Computed values

DFT-r2SCAN run on tetragonal HfTaGe2 (P4/mmm, No. 123) finished: formation energy = -0.3 eV/atom
DFT-PBEsol run on rhombohedral CaFe2HfO6 (R32, No. 155) finished: density of states within about 0.2 eV of the Fermi level = 0.488 states/eV per atom, spin polarisation near the Fermi level = -67.00 %, largest spin moment on one atom = 2.519 μB
SevenNet-l3i5 (machine-learned potential) run on orthorhombic CuCo6 (Cmcm, No. 63) (remark: without LO-TO splitting) finished: highest zone-center phonon frequency = 334 cm-1
DFT (LDA) run on cubic diamond (carbon) finished: shear modulus (Hill average) = 539.8 GPa, Young's modulus (Hill average) = 1168 GPa, elastic constant C11 = 1098 GPa, elastic constant C12 = 149.8 GPa, elastic constant C44 = 588.5 GPa; vs observed: shear modulus = 535 GPa (diamond, isotropic average), Young's modulus = 1000 GPa (diamond, 298 K), C11 = 1079.2 GPa (diamond, single crystal, 13C enriched (13C fraction 0.992), Brillouin scattering), C12 = 125 GPa (diamond, single crystal, 298 K, adiabatic), C44 = 550 GPa (diamond, single crystal, 298 K)